First-principles data

Crystal, Space group, Case, Theory, Remark, Result, lab value
PtSe2, R-3m, -, DFT (LDA), -, C13 23.98 GPa; C33 58.16 GPa; C44 9.66 GPa; ν (Hill average) 0.319, -
SrSnHf2O6, "R3, rhombohedral", -, DFT-r2SCAN, -, "C13 44.19 GPa; C33 60.75 GPa; C44 30.61 GPa; ν (Hill average) 0.288; aggregate compressional wave velocity VP 4.205 km/s; speed of sound (shear waves, polycrystal) 2.295 km/s", -
Co6IrGe4, "P3m1, trigonal", -, DFT-PBEsol, -, C13 143.2 GPa; C33 223.7 GPa; C44 35.17 GPa; largest single-site spin moment (m_max) 1.438 Bohr magnetons; ν (Hill average) 0.402; aggregate compressional wave velocity VP 4.902 km/s, -
CdZn4SSe4, "I-4m2, tetragonal", -, DFT-PBEsol, -, "C13 54.29 GPa; C33 87.75 GPa; C44 33.73 GPa; ν (Hill average) 0.326; aggregate compressional wave velocity VP 4.334 km/s; speed of sound (shear waves, polycrystal) 2.202 km/s", -
Ta4ZrFe5, "P4/mmm, tetragonal", under an applied pressure of 6 GPa, DFT-r2SCAN, -, C13 146.7 GPa; C33 355.5 GPa; C44 76.53 GPa; largest single-site spin moment (m_max) 1.488 Bohr magnetons; ν (Hill average) 0.323; aggregate compressional wave velocity VP 5.116 km/s, -
CBrN, "R3m, rhombohedral", -, r²SCAN+D3(BJ), -, C13 1.17 GPa; C33 83.36 GPa; C44 2.49 GPa; ν (Hill average) 0.271, -
Al3B3P4As2, "P3m1, trigonal", -, DFT-r2SCAN, -, "C13 48.88 GPa; C33 271.2 GPa; C44 60.00 GPa; ν (Hill average) 0.223; theoretical Vickers hardness (Hv, empirical model) 10.70 GPa; aggregate compressional wave velocity VP 7.883 km/s", -
Cu2Cr3VS8, R-3m, -, DFT-PBEsol, -, C13 77.17 GPa; C33 146.6 GPa; C44 32.23 GPa; largest single-site spin moment (m_max) 2.563 Bohr magnetons; ν (Hill average) 0.345; aggregate compressional wave velocity VP 5.982 km/s, -
NbWCo9Cu, "R3m, rhombohedral", -, DFT-r2SCAN, -, C13 134.0 GPa; C33 391.8 GPa; C44 88.00 GPa; largest single-site spin moment (m_max) 1.636 Bohr magnetons; ν (Hill average) 0.320; aggregate compressional wave velocity VP 5.814 km/s, -
Co2In3, "P-3m1, trigonal", -, DFT-PBEsol, -, C13 65.91 GPa; C33 232.7 GPa; C44 56.19 GPa; largest single-site spin moment (m_max) 0.363 Bohr magnetons; ν (Hill average) 0.295; aggregate compressional wave velocity VP 4.595 km/s, -
Mn3SnGe2, P6/mmm, -, DFT (LDA), -, C13 85.12 GPa; C33 283.8 GPa; C44 88.57 GPa; largest single-site spin moment (m_max) 1.800 Bohr magnetons; magneto-crystalline anisotropy energy per atom (positive values indicate an easy axis) 0.027 meV per atom; magnetocrystalline anisotropy energy per unit volume (positive values favor an easy axis) 0.294 MJ/m³, -
TaPd2Cu, "I4/mmm, tetragonal", -, HISS, -, C13 173.7 GPa; C33 343.9 GPa; C44 108.7 GPa; ν (Hill average) 0.339, -
HfV2In, "P4/mmm, tetragonal", in the HfZr2In lattice, DFT-PBEsol, -, C13 28.14 GPa; C33 60.48 GPa; C44 34.23 GPa; largest single-site spin moment (m_max) 1.274 Bohr magnetons; ν (Hill average) 0.156; aggregate compressional wave velocity VP 2.648 km/s, -
Ag2CoNiAl4, "P4mm, tetragonal", in the Ru2CoNiAl4 lattice, DFT-r2SCAN, -, C13 186.0 GPa; C33 301.4 GPa; C44 134.8 GPa; largest single-site spin moment (m_max) 0.881 Bohr magnetons; ν (Hill average) 0.320; aggregate compressional wave velocity VP 6.777 km/s, -
Ta2V, "I4/mmm, tetragonal", -, DFT-HSE06, -, "C13 164.8 GPa; C33 279.5 GPa; C44 47.67 GPa; ν (Hill average) 0.390; aggregate compressional wave velocity VP 4.380 km/s; speed of sound (shear waves, polycrystal) 1.862 km/s", -
AgNa2Cl3, "P-3m1, trigonal", -, DFT-PBEsol, -, "C13 26.33 GPa; C33 44.49 GPa; C44 13.33 GPa; ν (Hill average) 0.338; aggregate compressional wave velocity VP 3.837 km/s; speed of sound (shear waves, polycrystal) 1.896 km/s", -
Y2Mn3CoSi4, "P-4m2, tetragonal", -, DFT-PBEsol, -, C13 114.3 GPa; C33 205.1 GPa; C44 102.2 GPa; largest single-site spin moment (m_max) 2.002 Bohr magnetons; ν (Hill average) 0.283; aggregate compressional wave velocity VP 6.583 km/s, -
MnFe2PdPt2, "P4mm, tetragonal", -, DFT-r2SCAN, not the ground state, C13 155.1 GPa; C33 270.9 GPa; C44 97.77 GPa; largest single-site spin moment (m_max) 4.118 Bohr magnetons; ν (Hill average) 0.316; aggregate compressional wave velocity VP 4.774 km/s, -
La6O6SeS2, "P-31m, trigonal", -, DFT-r2SCAN, -, "C13 69.75 GPa; C33 165.6 GPa; C44 62.10 GPa; ν (Hill average) 0.283; aggregate compressional wave velocity VP 5.398 km/s; speed of sound (shear waves, polycrystal) 2.971 km/s", -
UAsSe, I4/mmm, -, DFT-PBEsol, -, C13 53.51 GPa; C33 145.9 GPa; C44 52.66 GPa; largest single-site spin moment (m_max) 1.897 Bohr magnetons; ν (Hill average) 0.265; aggregate compressional wave velocity VP 4.015 km/s, "UAsSe (ZrSiS type, P4/nmm): ordered moment = 1.5 μB (for U)"
Rb2InH5, "P4/mmm, tetragonal", -, DFT-r2SCAN, -, "C13 10.01 GPa; C33 53.55 GPa; C44 13.22 GPa; ν (Hill average) 0.224; aggregate compressional wave velocity VP 3.275 km/s; speed of sound (shear waves, polycrystal) 1.954 km/s", -
MnFe8Ru3Pd4, "P4mm, tetragonal", -, DFT-PBEsol, doubtful, C13 133.8 GPa; C33 304.6 GPa; C44 142.4 GPa; largest single-site spin moment (m_max) 2.863 Bohr magnetons; ν (Hill average) 0.247; aggregate compressional wave velocity VP 5.810 km/s, -
NaTlZn2P2, P-3m1, -, DFT-PBEsol, -, "C13 18.47 GPa; C33 47.41 GPa; C44 17.73 GPa; ν (Hill average) 0.251; aggregate compressional wave velocity VP 3.930 km/s; speed of sound (shear waves, polycrystal) 2.267 km/s", -
PbB2ZrO6, "R-3, rhombohedral", -, DFT-r2SCAN, -, "C13 83.09 GPa; C33 109.5 GPa; C44 36.75 GPa; ν (Hill average) 0.317; aggregate compressional wave velocity VP 5.654 km/s; speed of sound (shear waves, polycrystal) 2.928 km/s", -
NaNbTe2, "P-6m2, hexagonal", -, HISS+SOC, -, "C13 26.31 GPa; C33 97.23 GPa; C44 16.65 GPa; ν (Hill average) 0.276; aggregate compressional wave velocity VP 3.823 km/s; speed of sound (shear waves, polycrystal) 2.127 km/s", -
Bi2Sb4O8BrCl, "I4/mmm, tetragonal", in the In2Sb4O8BrCl lattice, DFT-r2SCAN, -, "C13 61.96 GPa; C33 126.7 GPa; C44 44.98 GPa; ν (Hill average) 0.297; aggregate compressional wave velocity VP 4.814 km/s; speed of sound (shear waves, polycrystal) 2.586 km/s", -
InZrN2, "P4/mmm, tetragonal", -, DFT-r2SCAN, -, "C13 131.4 GPa; C33 307.3 GPa; C44 53.83 GPa; ν (Hill average) 0.314; aggregate compressional wave velocity VP 6.371 km/s; speed of sound (shear waves, polycrystal) 3.316 km/s", -
Mn7Ga, "I4/mmm, tetragonal", -, DFT-PBEsol, -, C13 221.0 GPa; C33 249.9 GPa; C44 154.1 GPa; largest single-site spin moment (m_max) 2.336 Bohr magnetons; ν (Hill average) 0.343; aggregate compressional wave velocity VP 6.368 km/s, -
CrPt4Ni3, I4/mmm, -, DFT (LDA), -, C13 213.2 GPa; C33 360.0 GPa; C44 143.8 GPa; largest single-site spin moment (m_max) 1.829 Bohr magnetons; magneto-crystalline anisotropy energy per atom (positive values indicate an easy axis) -0.056 meV per atom; magnetocrystalline anisotropy energy per unit volume (positive values favor an easy axis) -0.707 MJ/m³, -
HgAsP, "P3m1, trigonal", -, DFT-PBEsol, -, C13 18.13 GPa; C33 12.60 GPa; C44 2.93 GPa; ν (Hill average) 0.303, -
UCoGa, P-62m, -, DFT-PBEsol, -, C13 132.2 GPa; C33 282.8 GPa; C44 82.84 GPa; largest single-site spin moment (m_max) 0.983 Bohr magnetons; ν (Hill average) 0.335; aggregate compressional wave velocity VP 4.189 km/s, -
Cs2US4, I4/mmm, -, GAM, -, C13 11.29 GPa; C33 38.00 GPa; C44 4.20 GPa; ν (Hill average) 0.315, -